reaction MoHCp(CO)3* + H* → MoCp(CO)3* + H2* on Mo(110) by optB88-vdW//rev-vdW-DF2 (remark: this method puts whole depositions too far uphill) -> ΔE$_{r}$ (each adsorbed species calculated separately) -0.08 eV
Ru (0001), bare, thiophene adsorbed, 1.01 nm² surface unit cell by transition-state theory on r2SCAN+rVV10 -> activation energy for molecular desorption from the Arrhenius equation at 250 °C 2.90 eV, log10 A (s⁻¹), molecular desorption, 250 °C 18.3, log10 of the rate coefficient for molecular desorption in s⁻¹ at 150 °C -16.3, log10 of the rate coefficient for molecular desorption in s⁻¹ at 250 °C -9.6, log10 of the rate coefficient for molecular desorption in s⁻¹ at 350 °C -5.2, log10 of the rate coefficient for molecular desorption in s⁻¹ at 450 °C -2.0
OH-terminated amorphous SiO$_{2}$ (4.1 OH nm⁻²), reaction O-H* + Ru(acac)2(CO)2 → O-Ru(acac)(CO)2* + Hacac (Ru(acac)2(CO)2 = bis(acetylacetonato)dicarbonylruthenium) at a full inhibitor layer of (dimethylamino)trimethylsilane (bound by SiMe3(NMe2) + H* → SiC3H9* + C2H7N; 2.8 per nm²), less one molecule per cell,, 1.45 nm² surface unit cell by rev-vdW-DF2//r2SCAN+rVV10 (remark: not checked against measurements; one patch of a glass that a learned potential made; the slab has a lower form) -> adsorbed-product state energy with respect to the isolated reactants 0.23 eV, E(separated products) − E(separated reactants) 0.92 eV
gas-phase bond fission of NbF$_{5}$ yielding NbF$_{4}$ + F by PBE0-D3(BJ)//ωB97X-D3(BJ) (remark: not checked against measurements) -> BDE(0 K) 5.18 eV
Ne–Bi pair (neutral atoms, isolated), best candidate found for the electronic ground state by scalar-relativistic r2SCAN -> highest occupied orbital eigenvalue ε$_{H}$ at 0.25 Å -2.64 eV, highest occupied orbital eigenvalue ε$_{H}$ at 0.3 Å -3.47 eV, highest occupied orbital eigenvalue ε$_{H}$ at 0.35 Å -5.01 eV, highest occupied orbital eigenvalue ε$_{H}$ at 0.4 Å -5.40 eV, highest occupied orbital eigenvalue ε$_{H}$ at 0.45 Å -5.90 eV, highest occupied orbital eigenvalue ε$_{H}$ at 0.5 Å -5.36 eV
a-InGaZnO$_{4}$ obtained at a quenching rate of 270 K ps⁻¹, O atom (bonded to 1 Ga and 2 Zn; 3.12 Å from the defect) at interstitial H (charge -1; as H on metal; nearest metals Ga at 1.8 Å, Zn at 1.8 Å, Zn at 2.0 Å, Ga at 2.7 Å and In at 3.5 Å) by DFT (r2SCAN) (remark: such values missed their lab check; a learned potential made the glass; usually not the lowest form at this charge) -> ¹⁷O NMR quadrupolar coupling parameter C_Q 5.41 MHz, EFG tensor asymmetry 0.46
HfZrO$_{4}$ (Pc, #7), S$_\text{O}$, polar orthorhombic phase, alternating Hf/Zr (001) layers, charge state +2, O site coordinated by 2 Hf (2.04–2.13 Å) and 1 Zr (2.17 Å) by DFT (r2SCAN) (remark: such values missed their lab check) -> initial-state O 1s core-level shift (CLS, binding-energy scale) from pristine bulk for one atom in the shell 3.1 Å from the defect center, higher in value of the shell's 2 site classes 0.27 eV, O 1s binding energy shift from the defect-free crystal in the initial-state approximation, for one atom 3.3 Å from the defect centre (lower value of 2 site types at this distance) 0.41 eV, initial-state O 1s core-level shift (CLS, binding-energy scale) from pristine bulk for one atom in the shell 3.3 Å from the defect center, higher in value of the shell's 2 site classes 0.51 eV, initial-state O 1s core-level shift ΔE$_{B}$ with respect to the perfect crystal for the atom at 4.0 Å from the defect centre 0.44 eV, initial-state O 1s core-level shift ΔE$_{B}$ with respect to the perfect crystal for the atom at 4.1 Å from the defect centre 0.46 eV, initial-state O 1s core-level shift ΔE$_{B}$ with respect to the perfect crystal for the atom at 4.3 Å from the defect centre 0.52 eV
one Pb atom on suspended single-layer 1H-WS$_{2}$ with a vacancy cluster of one W plus its six nearest-neighbour S atoms, relaxed adsorption geometry by r2SCAN+rVV10 (remark: this method missed its lab check) -> d$_{⊥}$ from the sheet mid-plane 0.00 Å
an isolated pair of neutral Se and Bi atoms, lowest electronic state found, relative to the separate atoms by scalar-relativistic Hartree-Fock (remark: not checked against measurements; lacks spin-orbit coupling, which matters here) -> interaction energy ΔE$_{int}$ at 1.8 Å 8.358 eV, interaction energy ΔE$_{int}$ at 2 Å 2.533 eV, interaction energy ΔE$_{int}$ at 2.2 Å 0.234 eV
initially bare Cu(100), after adsorbing 3.9 H per nm², removal of one surface atom as CuH(g), 1.01 nm² cell by rev-vdW-DF2//r2SCAN+rVV10 (remark: not checked against measurements; an upper bound) -> lowest removal energy found among the sites, with any ligands supplied by the surface 3.39 eV
RuCp2 adsorbed on bare monoclinic HfO2(-111), 0.76 intact molecules per nm² by RPA+rSE@PBEsol//r2SCAN+rVV10 (remark: not checked against measurements) -> ΔE$_{ads}$ (negative means binding) -0.94 eV
gas-phase reaction ZnCl(NEtMe) → ZnCl(NHMe) + C2H4 by ωB97M-V//PBE0-D3(BJ) (remark: not checked against measurements) -> enthalpy of activation at 298 K (one step) 275.1 kJ mol⁻¹, single-step Gibbs free energy barrier at 298 K and 1 bar 277 kJ mol⁻¹, single-step Gibbs free energy barrier at 500 K and 1 bar 277 kJ mol⁻¹, single-step Gibbs free energy barrier at 700 K and 1 bar 277 kJ mol⁻¹